DFT results

Te(P) in AgIn₃P₂Se₂ (P4̄m2) (1-in-8 replacement) was studied in LDA, where its computed energy gap between occupied and unoccupied states equals 0.000 eV.
Within HSE06, neutral Se(Pb) (site 1 of 2) in Pb₄SnSe₅ (C2/m) (30-atom simulation cell) (remark: doubtful: the k-points may have missed a band edge, or a crossing of bands) is found to have a computed energy gap between occupied and unoccupied states of 0.038 eV.
Within PBEsol, a neutral Pb vacancy (site 2 of 2) in Pb3CdSn2S6 (P-1) (36-atom cell) is found to have a computed energy gap between occupied and unoccupied states of 0.196 eV.
Within r2SCAN+rVV10, In₅AlAs₃Sb₃ (Pm) is found to have a computed energy gap between occupied and unoccupied states of 0.114 eV.
Within vdW-DF-C09, Si substituting for Ga (next to 3 As and 1 Sb) in Ga5Al2As3Sb4 (Imm2) (1 in 10) is found to have a computed energy gap between occupied and unoccupied states of 0.000 eV.
Within HSE06, neutral V(Hf) (10-fold site) in a sheet of Hf₃Se₂ (20-atom simulation cell) is found to have a computed energy gap between occupied and unoccupied states of 0.000 eV.
Within HISS, Mo(Ge) in clinopyroxene MgGeO₃ (C2/c) (1-in-8 replacement) is found to have a computed energy gap between occupied and unoccupied states of 3.214 eV and a cell spin magnetic moment of 2 Bohr magnetons.
Within HSE06, IrIn2BiO8 (Cmmm) (remark: not the ground state; doubtful: the k-points may have missed a band edge, or a crossing of bands) is found to have a computed energy gap between occupied and unoccupied states of 1.413 eV.
Within HSE06, Si(As) in InGa₂AsSb₂ (Imm2) (20% Si doping) is found to have a computed energy gap between occupied and unoccupied states of 0.000 eV.
S substituting for P in In6PAs2Sb3 (P3m1) (1 in 4) was studied in r2SCAN+rVV10, where its computed energy gap between occupied and unoccupied states equals 0.000 eV.
Within PBEsol, Ir(Sn) in NaCl-type SnTe (1-in-16 replacement) is found to have a computed energy gap between occupied and unoccupied states of 0.000 eV.
Ce substituting for Lu (site 2 of 2) in Lu2SiO5 (P21/c) (1 in 8) was studied in DD-r2SCANH, where its computed energy gap between occupied and unoccupied states equals 5.398 eV, its cell spin magnetic moment equals 1 Bohr magnetons and its largest on-site spin moment equals 0.935 Bohr magnetons.
Within DSH, O(Cl) (site 3 of 3) in AtCl₃ (Cmc2₁) (1-in-24 replacement) is found to have a computed energy gap between occupied and unoccupied states of 2.522 eV, a cell spin magnetic moment of 1 Bohr magnetons and a largest on-site spin moment of 0.660 Bohr magnetons.
Au(Mg) in trirutile MgBi₂O₆ (1-in-4 replacement) was studied in r2SCAN+rVV10, where its computed energy gap between occupied and unoccupied states equals 0.000 eV.
Within HSE06, Pt substituting for W in 2H-WTe2 (P63/mmc) (1 in 8) is found to have a computed energy gap between occupied and unoccupied states of 0.000 eV.
Within DD-r2SCANH, neutral Cuᵢ in SnGe₄O₉ (C2) (28-atom simulation cell) is found to have a computed energy gap between occupied and unoccupied states of 1.917 eV, a cell spin magnetic moment of 1 Bohr magnetons and a largest on-site spin moment of 0.158 Bohr magnetons.
ZrSnS₃Se (Cm) was studied in LDA, where its computed energy gap between occupied and unoccupied states equals 0.000 eV.
Neutral Pb(Se) (site 2 of 2) in Pb₇Se₄Te₃ (Immm) (28-atom simulation cell) was studied in HSE06, where its computed energy gap between occupied and unoccupied states equals 0.000 eV.
Neutral In(Ga) (site 2 of 3) in In₄Ga₃AlSb₈ (Pm) (32-atom simulation cell) was studied in r²SCAN, where its computed energy gap between occupied and unoccupied states equals 0.159 eV.
Within evGW0@r2SCAN, Cd(Ta) (3-fold site) in hexagonal perovskite Ba₅Ta₄O₁₅ (1-in-4 replacement) is found to have a computed energy gap between occupied and unoccupied states of 2.002 eV.
Neutral V(In) (site 2 of 8) in In₄P₂AsSb (Cm) (32-atom simulation cell) was studied in HSE06, where its computed energy gap between occupied and unoccupied states equals 0.000 eV.
Pb₂SSe (Cm) was studied in PBEsol, where its computed energy gap between occupied and unoccupied states equals 0.172 eV.
Within r²SCAN, Rh(Ag) in chalcopyrite AgGaSe₂ (1-in-8 replacement) is found to have a computed energy gap between occupied and unoccupied states of 0.000 eV.
Zr(Y) (6-fold site) in Y₇FeI₁₂ (R3̄) (1-in-14 replacement) was studied in r2SCAN0, where its computed energy gap between occupied and unoccupied states equals 0.653 eV, its cell spin magnetic moment equals 7 Bohr magnetons and its largest on-site spin moment equals 1.964 Bohr magnetons.
Neutral Xeᵢ in CsCdVCl₆ (P312) (27-atom simulation cell) was studied in B3PW91, where its computed energy gap between occupied and unoccupied states equals 3.071 eV, its cell spin magnetic moment equals 6 Bohr magnetons and its largest on-site spin moment equals 1.881 Bohr magnetons.
Within HSE06, P substituting for Se (site 1 of 2) in FrCrSe2 (R3m) (1 in 14) is found to have a computed energy gap between occupied and unoccupied states of 0.808 eV, a cell spin magnetic moment of 20 Bohr magnetons and a largest on-site spin moment of 3.273 Bohr magnetons.
Ta(U) in Ba₂UMnO₆ (Fm3̄m) (1-in-4 replacement) was studied in HSE06, where its computed energy gap between occupied and unoccupied states equals 0.513 eV, its cell spin magnetic moment equals 19 Bohr magnetons and its largest on-site spin moment equals 3.832 Bohr magnetons.
Neutral Sn(Se) (site 4 of 4) in Sn₃PtS₄Se₄ (P3m1) (48-atom simulation cell) was studied in vdW-DF2, where its computed energy gap between occupied and unoccupied states equals 0.000 eV.
CuSiO3 (Pmma) was studied in evGW0@r2SCAN (remark: not the ground state), where its computed energy gap between occupied and unoccupied states equals 5.671 eV.
Within r²SCAN, S(Se) (site 1 of 4) in Sc₂GeSe₄ (R3m) (1-in-16 replacement) is found to have a computed energy gap between occupied and unoccupied states of 0.157 eV.
F substituting for O (site 1 of 2) in NaCoNi2O6 (C2/m) (1 in 30) was studied in HSE06 (remark: doubtful), where its computed energy gap between occupied and unoccupied states equals 0.339 eV.
Within HSE06, In₂Al₅GeSb₆ (P1) (short dopant–dopant distance) is found to have a computed energy gap between occupied and unoccupied states of 0.000 eV and a largest on-site spin moment of 0.000 Bohr magnetons.